Calculations on Y3Ir2 in P-3m1 with r²SCAN yield a real part of the dielectric constant at a wavelength of 633 nm of 7.9 and an imaginary dielectric function ε2(633 nm) of 20.